DFT results

r2SCAN+D3(BJ)-ATM gives a (100)-oriented O₄TiV surface (space group Pmma) (slab thickness = 5.7 Å) a magnetic moment of 0.17 μB per atom.
r2SCAN+rVV10 gives a (112̄0)-oriented Cl₆MnSnTl₂ surface (space group R3̄) (slab thickness = 7.4 Å) (remark: not the ground state) a magnetic moment of 0.50 μB per atom.
HSE06 predicts that Al₃CuTi₂ (space group P6₃/mmc) has a magnetic moment of 0.30 μB per atom.
HSE12 predicts that a sheet of MnPd2O6 (space group P-31m) (2 layers) has a magnetic moment of 0.33 μB per atom.
PBEsol predicts that InGaCrAlO6 (space group R3) has a magnetic moment of 0.30 μB per atom.
WC predicts that the (110) surface of Co2Ni3 (space group I4/mmm) (5.2 Å film) has a magnetic moment of 1.17 μB per atom.
vdW-DF-C09 gives a (101)-oriented Br₂Cl₄K₂Mn surface (space group I4/mmm) (slab thickness = 17.0 Å) a magnetic moment of 0.33 μB per atom.
PBEsol predicts that the (001) surface of FePt2Ni6 (space group C2/m) (14.4 Å film) has a magnetic moment of 0.83 μB per atom.